Computed values

Co1 Ni1 Pt2 [Cm, monoclinic], Cu(Ni) (site 3 of 3), substituted fraction x = 1/12 by DFT-PBEsol (remark: doubtful: it relaxed to a cell whose proportions differ from the given one's by over 8%) -> D(E) averaged from about 0.4 eV below to about 0.4 eV above EF 1.260 states/eV per atom, spin polarisation near the Fermi level -43.66 %, M_tot per cell 38.55 Bohr magnetons, largest local spin magnetic moment μ_spin 1.942 Bohr magnetons
AlB2-type vanadium diboride by DFT (LDA) -> D(E) averaged from about 0.4 eV below to about 0.4 eV above EF 0.376 states/eV per atom
Au12CuIn3 [P4/mmm], Sn substituting for In (site 1 of 2), 1 in 6 by hybrid DFT (HSE06) -> D(E) averaged from about 0.4 eV below to about 0.4 eV above EF 0.269 states/eV per atom
FeCoAl2 [P4/mmm], under +2.25% of biaxial strain in the (001) plane by AM05 -> D(E) averaged from about 0.4 eV below to about 0.4 eV above EF 0.823 states/eV per atom, spin polarisation near the Fermi level -38.33 %, largest local spin magnetic moment μ_spin 0.584 Bohr magnetons
Ti3Pt [Pm-3n], Ir substituting for Ti, 1 in 24 by MS1 -> D(E) averaged from about 0.4 eV below to about 0.4 eV above EF 1.029 states/eV per atom
C4 Mo1 N1 Ti4 [R-3m, rhombohedral], Bi(Mo), substituted fraction x = 1/4 by SG4 -> D(E) averaged from about 0.4 eV below to about 0.4 eV above EF 0.344 states/eV per atom
La5Ag2Sn [I4/mcm], K substituting for La (12-fold site), 1 in 20 by DFT-PBEsol -> D(E) averaged from about 0.4 eV below to about 0.4 eV above EF 1.275 states/eV per atom
As1 Ba2 Pt8 [Cm, monoclinic] by hybrid DFT (HSE06) -> D(E) averaged from about 0.4 eV below to about 0.4 eV above EF 0.369 states/eV per atom